Computed values

Compound & Space group & Case & Method & Remark & Result \\
\hline
unfunctionalized ZrN(100) & - & ordered monolayer of the thiol C10H5F17S (R-SH → RS* + ½ H2, R = 1H,1H,2H,2H-perfluorodecyl), grafting density 2.73 molecules/nm², 2 per simulation cell & optB88-vdW on rev-vdW-DF2 geometries & not checked against measurements; noisy by about 0.05 eV & WF of the uncoated surface 2.71 eV \\
P63mc phase of AlN incorporating 1.3×10²¹ Sb atoms per cm³ in place of 2.78% of its N atoms & - & neutral dopants on a regular lattice, r2SCAN cell of the dopant-free crystal, SOC off & LAK on r²SCAN geometries & not checked against measurements & computed average energy of the Sb p in-gap band measured from the valence-band maximum 1.80 eV; computed lower edge of the Sb p gap level relative to the VBM 1.53 eV; computed upper bound of the Sb p-derived gap state, referenced to the valence band edge 2.16 eV; filling fraction of the gap level with Sb p character 100 %; share on Sb of the Sb p level in the gap 50 % \\
transition state for the gas-phase protolysis reaction Hf(CH$_{3}$O)$_{3}$I + HI → Hf(CH$_{3}$O)$_{2}$I$_{2}$ + CH$_{3}$OH & - & on the singlet surface & ωB97X-D3(BJ) & - & r(Hf–O) for the bond being broken 1.99 Å; Mayer bond order for the Hf-O bond being cleaved 0.81; r(H–I) for the bond being broken 1.69 Å; Mayer bond order for the H-I bond being cleaved 0.81; length of the developing hafnium–iodine bond 3.36 Å; MBO(Hf···I) for the bond being formed 0.19 \\
Ru & P6$_{3}$/mmc & random distribution of Rh on the Ru sublattice, 25.0 defects per 100 lattice sites & PBEsol & - & typical spacing from one rhodium atom to the closest other rhodium atom 2.64 Å; typical shortest Rh–Ru distance for each Rh atom 2.62 Å; typical spacing from one ruthenium atom to the closest other ruthenium atom 2.61 Å \\
one Ru adatom on the Ni(111) surface biaxially compressed by 1.5% & - & - & r²SCAN+rVV10 & not checked against measurements & E$_{a}$ for hopping along the fast-diffusion direction 0.066 eV \\
RuAl & Pm-3m & cleavage through a sheet of Al on Ru sites in the (110) plane, 1.99 Al per nm² or 1 per 4 primitive cells of the plane, neutral cell, cut between atomic planes 2.11 Å apart, with Ru and Al outermost on both sides, with Al on the relaxed surface after cleaving & r2SCAN & r2SCAN probably overstates the clean faces' magnetism & work function φ (of the face with Al) 4.73 eV \\
the gas-phase reaction Si(CH3)3(OCH3) + SiCl(OSiH3)3 → SiCl(CH3)3 + Si(OCH3)(OSiH3)3 & - & second reactant: a molecular model of a chloride; surface modeled: silica & ωB97M-V//ωB97X-D3(BJ) & - & Eckart tunnelling correction κ for the highest-energy TS at 100 °C 1; Eckart tunnelling correction κ for the highest-energy TS at 200 °C 1; Eckart tunnelling correction κ for the highest-energy TS at 300 °C 1; Eckart tunnelling correction κ for the highest-energy TS at 400 °C 1 \\
the reaction N2H4* + I* → NH2NH* + HI* on Mo/N-terminated β-Mo2N(001) & - & - & harmonic transition-state theory on optB88-vdW//rev-vdW-DF2 & the same calculation in rev-vdW-DF2 missed its lab check on barriers & log10(k$_{f}$/s⁻¹) at 200 °C, per site at unit coverages -6.2; log10(k$_{f}$/s⁻¹) at 300 °C, per site at unit coverages -2.8; log10(k$_{f}$/s⁻¹) at 400 °C, per site at unit coverages -0.4; common logarithm of the rate constant of the back reaction in s⁻¹ per site, at 300 °C and unit coverages 10.0 \\
a-InZnO (In:Zn = 1:2) & - & Zn atom (bonded to 4 O; to 5 O without the defect; 2.87 Å from the defect) at an O vacancy with one H 2.9 Å away (charge -1; as H on metal; the missing O was bonded to 1 In and 3 Zn; the metals nearest to the vacant site are Zn at 1.5 Å, Zn at 1.6 Å, Zn at 1.9 Å, In at 2.7 Å and In at 2.9 Å) & LAK on r²SCAN geometries & such values missed their lab check; a learned potential made the glass; metals trap two of the electrons, and in HSE06 such forms are almost never as stable as charge +1 & ⁶⁷Zn quadrupole coupling C_Q (eQV_zz/h) -18.8 MHz \\
short-circuited Mo(110)/wurtzite Al$_{0.67}$Sc$_{0.33}$N(0001)/Mo(110) capacitor & - & 8 cation planes thick, ordered alloy with zigzag chains of the rarer cation, bcc Mo strained to fit the film, abrupt single-domain model, with Nb in place of the metal of the electrode's first plane at its top interface, polarized away from the top interface & TASK on r²SCAN+rVV10 geometries & not checked against measurements & ΔΦ$_{B}$,n,top relative to the unmodified interface -0.44 eV \\
a-InGaO (In:Ga = 1:2) & - & O atom (bonded to 3 Ga at 1.85 to 2.02 Å), quenched, defect-free, sample ID 7 & LAK on r²SCAN geometries & such values missed their lab check; a learned potential made the glass & nuclear quadrupole coupling constant C_Q of ¹⁷O 5.83 MHz \\
a shorted capacitor of polar (Pca21) HfO2 (001) between W(110) electrodes & - & 8 cation planes thick, bcc W strained to fit the film, abrupt single-domain model, polarization counted from cubic fluorite, with 1/2 O added for each outermost cation at its top interface, polarized away from the top interface & PBEsol on r²SCAN+rVV10 geometries & the same calculation in HSE06 missed its lab check & electron Schottky barrier height with polarization pointing away from the interface 1.72 eV; E$_{C}$ − E$_{F}$ at the interface that the polarisation points towards 2.03 eV; hole Schottky barrier height with polarization pointing away from the interface 2.68 eV; p-type SBH (polarization into the interface) 2.37 eV \\